Calculated properties

PBEsol predicts that a 5-atom Zn cluster on the bare TaC(100) surface (without surface reaction) (remark: the same calculation in r2SCAN+rVV10 missed its lab check; a larger cell may hold a lower, longer shape) has a total energy difference, heaped or upright configuration minus flat-lying configuration of -0.21 eV.
r2SCAN gives Hf-substituted GaAs (F-43m, Ga-site dopant fraction 6.25%, dopant concentration 1.4×10²¹ cm⁻³) (periodic neutral impurities, r2SCAN lattice of the undoped host, spin-orbit coupling neglected) (remark: not checked against measurements) a calculated change in the gap between the host-like VBM and CBM on doping of 0.345 eV.
rev-vdW-DF2 gives the reaction SiH2Cl2* → SiH2Cl* + Cl* on Si-terminated MnP-type RhSi(011) (axes b < a < c) precovered with 12.6 Si per nm² (1.58 nm² cell) (remark: not checked against measurements; the surface itself rearranges; the search may have missed a lower arrangement of the layer) a reaction energy E_rxn, non-interacting separate adsorbates of -0.77 eV.
RPBE//r2SCAN+rVV10 gives the ligand transfer O* + PCl3 → O-PCl2* + Cl*, which hands Cl to a top Mg atom (originally bonded to 5 O) on bare MgO(100) surface (lateral cell area of 1.41 nm²) (remark: not checked against measurements; a higher saddle may lie on the way; the saddle covers only a later part of the step; the saddle may be that of another motion) an activation barrier relative to the adsorbed state of 0.44 eV and an ETS relative to the separated reactants of -0.01 eV.
r2SCAN with a full core hole predicts that an O atom (neighbours Ga at 1.84 Å (which has 4 O), Ga at 2.08 Å (5 O), In at 2.18 Å (6 O)) in amorphous InGaZnO_x (In/Ga/Zn molar ratio 1/3/2) (defect-free quenched configuration #6, spectral broadening 1 eV, measured ZnO peak used as the energy calibration standard) (remark: not checked against measurements; a learned potential made the glass) has a X-ray absorption cross-section σ at O K-edge peak 1 of 2 of 1.22 Mb and an oxygen K-edge photoabsorption cross section at peak 2 of 2 of 0.67 Mb.
r2SCAN predicts that Ag at the Rh(111)/α-Al₂O₃(0001) coincidence interface with Al-terminated α-Al₂O₃ (solute at the most compressed of the Rh sites, 0.75 nm² of interface per solute, matching 3:1 surface unit cells, rotated 30°, Al₂O₃ at -2.2% and -2.2% strain) (remark: not checked against measurements; an idealized interface, with no sites tried inside the Al2O3; the cell's two interfaces act on each other across the thin layer; the host has moments that may be an artifact) has an E_seg relative to a substitutional site in bulk Rh (negative if bound) of -0.35 eV.
binary-encounter-Bethe (BEB) theory on Hartree-Fock orbitals with an ωB97M-V threshold gives gaseous TeCl(OiPr) (name: chloro(isopropoxo)tellurium) (remark: this method missed its lab check) a maximum total EI cross section of 16.8 Å².
RPBE ΔSCF on r2SCAN+rVV10 geometries gives an N atom (in H3N2; bonded to H and N, and to Pd of the surface) of the adsorbed product of the step N2H4 → NHNH2* + H* (N2H4 dissociates at a bond to H) on bare (111)-oriented palladium surface (at a coverage of 0.95/nm²) (remark: the product may have lower forms) a N 1s binding energy (referenced to the Fermi level, calibrated to one measured line) of 398.08 eV.
rev-vdW-DF2 gives the reaction O3* → O2* + O* on Rh(211) precovered with 7.5 O per nm² (1.07 nm² cell) (remark: this method missed its lab check on clean surfaces' barriers; a stray imaginary mode, so a lower structure may lie near; an adsorbed state may be short-lived; it may split as it lands; the layer rearranges into a higher form than its reference, and a lower one may exist; no saddle, as the path falls straight to the products; the top lies below the separated reactants or products) an energy barrier of the proposed pathway from the adsorbed reactant of -0.03 eV.
RPBE gives a single Sn adatom on TiN(111), with a full layer of NH in the places of the next N (remark: the same calculation in r2SCAN+rVV10 missed its lab check on metal adatoms; an idealized termination) an adatom adsorption energy E_ads (gas-phase atom as zero, negative if bound) of -1.713 eV.
one-shot HSE06 on r2SCAN+rVV10 orbitals and geometries gives a substrate-free ultrathin HfO₂ film (polar orthorhombic Pmn21 parent phase, (100) orientation, 8 cation layers) (indices for (a, b, c) = (3.4, 5.1, 3.8) Å, 3 H₂O(ads) per 39 Å² on each side) (remark: not checked against measurements) a formation energy relative to monoclinic P21/c bulk and gas-phase H₂O at 0 K of 125.2 meV per cation and an energy of the parent bulk crystal relative to the bulk monoclinic (P21/c) phase of 136.2 meV per cation.
LAK on r2SCAN geometries predicts that a Ga atom (neighbours O at 1.82, 1.85 and 1.86 Å; nearest metal Ga at 3.04 Å; 1.89 Å from the defect) with the most spin in its sphere at an O vacancy with one H 2.2 Å away (charge 0; as H on metal; the missing O was bonded to 2 Ga and 1 Zn; the metals nearest to the vacant site are Ga at 1.9 Å, Zn at 2.5 Å, Ga at 2.7 Å, Zn at 3.1 Å and Zn at 3.2 Å) in amorphous InGaZnO_x (In/Ga/Zn molar ratio 1/1/2) (remark: a learned potential made the glass; this form is never the stable one in HSE06) has a s-projected atomic spin population (PAW sphere) of 0.109 electrons, an α minus β p-electron population in the atom's PAW sphere of 0.111 electrons and a d component of the site-projected spin magnetisation (PAW sphere) of 0.003 electrons.
DD-r2SCAN predicts that substitutional N on the O site (N_O) in ZrSiO₄ in I4₁/amd, tetragonal (overall spin moment 1 μB when the defect charge is +4, 2 μB when it is +3) (remark: it has rearranged away from the named sites; the same atoms are lower as another defect; one charge is never the lowest (negative U); such values missed their lab check) has an E(q = +3, Req of q = +4) − E(q = +3, Req of q = +3) of 0.48 eV.
rev-vdW-DF2 predicts that the tetragonal MoSi₂(110) surface (Mo/Si-terminated) containing one I-on-Si point defect at a depth of 4.5 Å (remark: this method missed its lab check on pure metals) has a substitutional formation energy E_f (μ_I from gaseous HI minus 1/2 H₂, μ_Si from bulk solid Si) of 4.26 eV.
ωB97M-V//ωB97X-D3(BJ) gives the homogeneous gas reaction in which MoH₂Cl₂ and BH₃ swap ligands to yield MoH₃Cl and BH₂Cl a transmission coefficient κ (Eckart tunneling, highest TS, 100 °C) of 1, a transmission coefficient κ (Eckart tunneling, highest TS, 200 °C) of 1, a transmission coefficient κ (Eckart tunneling, highest TS, 300 °C) of 1 and a transmission coefficient κ (Eckart tunneling, highest TS, 400 °C) of 1.
DD-PBE0 on HSE06 geometries predicts that a C self-interstitial complexed with a Si-on-C antisite (Cᵢ–Si_C) in 4H-SiC (4H polytype, charge +1, spin 1/2, on the quasi-cubic site of C, about Cs symmetry, nucleus: Si with 4 C at 1.85 to 1.88 Å, 2.76 Å from the atom with the most spin, mean of 2 alike) (remark: this charge is never the stable one; the isotropic part lacks core polarization) has an A_iso(²⁹Si) of -88.5 MHz and a ²⁹Si anisotropic HFCC A_aniso (A∥ = A_iso + 2A_aniso) of -8.46 MHz.
LDA gives wurtzite GaN co-doped with Li (4.17% of cation sites) and Nb (4.17% of cation sites) (zero stress, single Ga₄₄Li₂Nb₂N₄₈ SQS, lowest-energy unconstrained switching path found, 48 f.u. reversed) (remark: not checked against measurements) an energy barrier for polarization reversal of 111.7 meV per formula unit.
HSE06 on r2SCAN geometries predicts that the metal with the most spin at an O vacancy holding one H (charge 0; with one electron trapped on metals) in amorphous InGaZnO₄ (remark: not checked against measurements; a learned potential made the glass; the isotropic part lacks core polarization; such forms are almost never the stable ones; some sites may ionize in a larger cell; some sites have a separate and much higher structure than the next lower charge's) has a site-averaged isotropic hyperfine coupling constant of ⁶⁷Zn over 4 sites where that is Zn of 311 MHz, a minimum isotropic ⁶⁷Zn HFC over 4 sites where that is Zn of 129 MHz, an isotropic ⁶⁷Zn hyperfine coupling, highest of 4 sites where that is Zn of 389 MHz and an A_iso of ⁶⁷Zn, 1σ scatter over 4 sites where that is Zn of 123 MHz.
HSE06 ΔSCF on r2SCAN geometries gives substitutional Hf on the Y site complexed with substitutional Ca on the Y site (Hf_Y–Ca_Y) in cubic Y₂O₃ (charge 0, on the Y site with 6 O at 2.25 to 2.33 Å and the Y site with 6 O at 2.28 Å, atom: Ca with 6 O at 2.35 to 2.46 Å, part of the defect) (remark: such values missed their lab check, which had only other elements) a Ca 2p binding energy minus that of calcium substituting for yttrium in charge state -1 of 0.38 eV.
PBEsol on HSE06 geometries predicts that Sr on Zr's site next to a vacancy of O in monoclinic ZrO2 in P21/c (charge +1, spin 1/2, on the O site with 3 Zr at a mean 2.09 Å, about C1 symmetry, nucleus: Zr with 7 O at 2.04 to 2.19 Å, 2.17 Å from the atom with the most spin) (remark: this charge is never the stable one; the isotropic part lacks core polarization) has a ⁹¹Zr dipolar hyperfine term T (A∥ = a_iso + 2T) of -0.62 MHz.
harmonic transition-state theory on r2SCAN+rVV10//rev-vdW-DF2 predicts that the reaction Al(C2H5)2(Cp)* → Al(C2H5)2* + (Cp)* on Al/Cu-terminated η2-CuAl(001) (axes b < c < a) (remark: the same calculation in rev-vdW-DF2 missed its lab check on barriers; an adsorbate's ring lies on the surface, and has nearly left its metal) has a log10 k_fwd (s⁻¹) at 200 °C of 11.3, a log10 k_fwd (s⁻¹) at 300 °C of 11.7 and a log10 k_fwd (s⁻¹) at 400 °C of 12.0.
r2SCAN-D4/SMD//B3LYP-D4 gives Ge–Ge bond cleavage by water in the Ge cluster model GeH₂(GeH₃)-GeH₃ in the aqueous phase (pure water, 4 explicit water molecules added, direct reaction, no adduct formed) (remark: this method missed its lab check) a reactant-complex free energy at 25 °C, referenced to the free reactants of 21.1 kJ/mol, a ΔG_TS1 relative to infinitely separated reactants (Ge-O made, Ge-Ge broken, 2 H transferred), 25 °C of 160.5 kJ/mol, a Gibbs free energy change from the separated reactants to the bond-cleaved intermediate bearing a new group on the central atom at 25 °C of 154.6 kJ/mol and a Gibbs free energy of the product complex relative to the separated reactants at 25 °C of 43.7 kJ/mol.
r2SCAN gives an O atom (bonded to 2 In and 2 Zn; 2.72 Å from the defect) at an O vacancy holding one H (charge +1; as H on metal; the missing O was bonded to 1 In and 3 Zn; nearest metals Zn at 1.7 Å, Zn at 2.0 Å, Zn at 2.3 Å, In at 2.8 Å and In at 3.1 Å) in amorphous In-Zn oxide (In:Zn = 1:2) (remark: not checked against measurements; a learned potential made the glass; includes a lasting rearrangement of the glass; without the cell's charged background, about 0.2 eV higher per unit of positive charge; with the core hole its sign may differ) an initial-state O 1s core-level binding energy shift relative to the O average in the defect-free film of 0.35 eV and an initial-state ΔBE(O 1s) vs. the same atom without the defect of 0.08 eV.
RPBE//r2SCAN+rVV10 gives HBr-modified α-Al₂O₃(11̄02) (8.2 molecules/nm² adsorbed on the bare surface) (lateral cell area of 1.22 nm²) (remark: a rebuilt layer, which a real surface needn't reach) a surface-modification-induced change in vacuum level relative to the electrostatic potential at the slab center of 2.80 eV.
r2SCAN-D4/SMD//B3LYP-D4 with no outer waters and a literature proton hydration energy predicts that the loss of H⁺ from the neutral complex [Mg(C₃H₂O₄)(H₂O)₄] to give [Mg(C₃H₂O₄)(OH)(H₂O)₃]⁻ in water (ligand, in any protonation state: malonate) (remark: the same calculation in ωB97M-V/SMD missed its lab check; the method's mean absolute error on like measurements is 4.0 log units) has an ionisation constant pKa at 25 °C of 15.3.
r2SCAN gives substitutional N on the O site (N_O) in bixbyite In₂O₃ in Ia3̄, cubic (overall spin moment 0 μB when the defect charge is +5, 1 μB when it is +4) (remark: it has rearranged away from the named sites; an unsure charge correction; one charge would lose its carrier to a band; the same atoms are lower as another defect; the host also self-traps holes; such barriers missed their lab check, and real ones can be far lower) a classical thermal barrier for hole capture from the 1D configuration-coordinate model, starting charge state +4 of 0.70 eV.
r2SCAN+rVV10 predicts that one triplet O2 molecule in a-TiO₂ (at one cell's bottleneck, in a ring of 4 Ti and 4 O atoms, centred 1.95 Å from the nearest atom of the undisturbed glass, closest contact O to Ti 2.26 Å) (remark: not checked against measurements; a learned potential made the glass; bonds of the glass change; the search can miss sites where the gas takes an electron or reacts; the gas is partly an ion, which semilocal DFT favours; a lower path may be missing) has an activation energy of permeability (peak of the lowest-barrier path across the glass, gas-phase reference) of 3.16 eV, an ETS − E_min for diffusion (TS: highest point of the easiest path through the glass, min: lowest-energy site) of 2.35 eV and a ZPE-corrected minus uncorrected permeation barrier of 0.05 eV.
r2SCAN gives sphalerite-structure AlN:(Mg,Ge) with 16.7 at.% Mg and 16.7 at.% Ge relative to all cations (zero external stress, random alloy modelled by one Al₃₂Mg₈Ge₈N₄₈ SQS) (remark: not checked against measurements) an a-axis lattice parameter of 4.431 Å.
ωB97M-V/SMD//B3LYP-D4 gives Si-Cl bond scission by HF in the halogen-etched Si model cluster Si(SiH₃)₃-Cl in water (cluster-continuum, 1 added explicit waters, etchant at 1 M, addition–elimination via an adduct) (remark: this method missed its lab check) a maximum Gibbs energy rise from the reactants or any minimum to a later transition state at 25 °C of 42.2 kJ/mol, a base-10 logarithm of the per-bond Eyring rate in s⁻¹ at 25 °C and an etchant concentration of 1 mol L⁻¹ of 5.4 and a common logarithm of the per-bond second-order rate constant k2 in L mol⁻¹ s⁻¹ (Eyring theory, 25 °C, infinite dilution) of 5.4.
LAK on r2SCAN geometries predicts that an In atom (bonded to 5 O at 2.04 to 2.19 Å) in amorphous InGaZnO_x (In/Ga/Zn molar ratio 4/1/1) (defect-free, melt-quenched sample 7) (remark: such values missed their lab check, which had only other elements; a learned potential made the glass) has a ¹¹⁵In NMR quadrupolar coupling parameter C_Q of 163 MHz.
r2SCAN predicts that ML TaOI₂ (structure type: NbOI₂) (initialized with a polar distortion and relaxed) (remark: the same calculation in r2SCAN+rVV10 missed its lab check; it has no polar well) has a metal-site polar displacement along the M–O chains of 0.000 Å.
TASK on r2SCAN geometries gives the R3m phase of InGaZnO₄ with tungsten impurities occupying 4% of the gallium lattice sites (4.9×10²⁰ per cm³) (layered crystal, Ga and Zn never sharing a layer, neutral dopant supercell, cell not relaxed after doping (undoped r2SCAN lattice), 3m site, no spin-orbit) (remark: not checked against measurements; another form is close in energy, and other methods may prefer it) a percentage contribution of tungsten to the conduction band minimum (CBM) of 0.5 % and a conduction-band-edge spin splitting ΔEc (minority − majority) of 0.023 eV.